compound	symmetry	system	functional	remark	result
SrAl2O(BO3)2	R32	-	DFT (r2SCAN)	-	elastic modulus c11 189 GPa; elastic modulus c12 61.7 GPa; elastic modulus c13 67.2 GPa; elastic modulus c33 151 GPa; elastic modulus c44 11.3 GPa; elastic modulus c14 7.4 GPa
LaScTeO6	P-31c	p-type conduction	HSE06+SOC	-	S (600 K, doping 1e+18 cm⁻³) 799 μV/K; S (600 K, doping 1e+19 cm⁻³) 601 μV/K; S (600 K, doping 1e+20 cm⁻³) 403 μV/K; S (600 K, doping 1e+21 cm⁻³) 211 μV/K
UNCl	P4/nmm	300 K	DFT (r2SCAN)	-	lattice heat conductivity 5.8 W/(m K); isotopically pure lattice thermal conductivity 5.9 W/(m K); lattice contribution to the thermal conductivity with 100 nm grains 4.7 W/(m K); lattice thermal diffusivity (D_lat) 2.9 mm²/s; C_V 2.00 MJ/(m³ K); mode-heat-capacity-weighted average anharmonic linewidth as a percentage of frequency 2.3
NdSb2	Cmce	-	DFT (r2SCAN)	-	phonon energy ħω below which 50% of the resistivity ρ(77 K) arises 10 meV
BaAg2SnTe3S	P1	-	r²SCAN+rVV10 and r²SCAN	signs depend on the cell's orientation	piezoelectric stress constant (e31) -0.03 C m⁻²; piezoelectric stress constant (e32) 0.09 C m⁻²; piezoelectric stress constant (e33) 0.17 C m⁻²; piezoelectric stress constant (e34) -0.09 C m⁻²; piezoelectric stress constant (e35) 0.07 C m⁻²; piezoelectric stress constant (e36) 0.00 C m⁻²
Y3BiO7	P-1	300 K	DFT (r2SCAN)	-	phonon thermal conductivity in the a direction inside one 100 nm grain 2.2 W/(m K); intragrain lattice thermal conductivity along b for a grain size of 100 nm 2.2 W/(m K); c-axis κ_ph within one 100 nm crystallite 2.5 W/(m K)
NaCl-type YP	-	inner-shell 3d electrons of Y atoms, reference: yttrium, in space group 194	DFT (r2SCAN)	-	Fermi-referenced E_B 156.11 eV; core-level shift 0.31 eV; initial-state core-level shift -0.48 eV; final-state relaxation component of ΔBE 0.79 eV
Mg3ZnO4	Cmmm	n-type carriers	r²SCAN+SOC	-	S (600 K, doping 1e+18 cm⁻³) -442 μV/K; S (600 K, doping 1e+19 cm⁻³) -249 μV/K; S (600 K, doping 1e+20 cm⁻³) -90 μV/K
half-Heusler TiCoSb	F-43m	-	DFT (r2SCAN)	-	centre wavenumber of the strongest Raman band 261 cm-1; percentage share of the strongest Raman line in the spectrum's area 72; Raman scattering efficiency S of the strongest mode 7100 ×10⁻⁹ per cm per sr; total Raman scattering efficiency 9800 ×10⁻⁹ per cm per sr; mean optical dielectric constant 18.44
MgBeSn2P4	I-4	-	hybrid DFT (HSE06)	-	ε_inf 8.76; optical index n 2.96; n_max − n_min 0.014; normal-incidence reflectance below the band gap 0.245; electronic polarizability volume 30.8 Å³ per formula unit
Ba2MoO3F4	Cc	p-type conduction	r²SCAN+SOC	The holes are so heavy that they may hop rather than move in bands, which the calculation assumes	S (300 K, doping 1e+18 cm⁻³) 775 μV/K; S (300 K, doping 1e+19 cm⁻³) 576 μV/K; S (300 K, doping 1e+20 cm⁻³) 378 μV/K; S (300 K, doping 1e+21 cm⁻³) 179 μV/K
Co(OH)2	C2/m	-	r²SCAN+U+rVV10	has imaginary modes	min. phonon freq. (imag. as negative) -72 cm-1; highest lattice vibrational frequency 3796 cm-1; highest zone-centre LO frequency 3796 cm-1
Li3AuS2	Ibam	-	DFT (r2SCAN)	-	computed min. direct gap 2.39 eV; computed band gap with SOC 2.17 eV
TiV4S8	P63/mmc	-	DFT (r2SCAN)	-	magnetic moment per atom 0.02 μB per atom
ZnSnSbP	Cc	n-type carriers	HSE06+SOC	-	S (900 K, doping 1e+18 cm⁻³) -579 μV/K; S (900 K, doping 1e+19 cm⁻³) -398 μV/K; S (900 K, doping 1e+20 cm⁻³) -233 μV/K; S (900 K, doping 1e+21 cm⁻³) -112 μV/K
Cu2InAlSeS3	P1	p-type conduction	r²SCAN+SOC	The undoped crystal's own electrons and holes change the coefficient by 10 μV/K or more up to 10¹⁸ per cm³ at 900 K, and the second set's often at heavier doping and lower temperature too. Those values hang on the gap, and on giving electrons and holes the same relaxation time. r2SCAN usually makes a gap too narrow. HSE06 gives these bands a gap of 1.87 eV	largest ratio of power factor to scattering time at 300 K with a thermopower of at least 100 μV/K in magnitude 17 ×10¹⁰ W/(m K² s)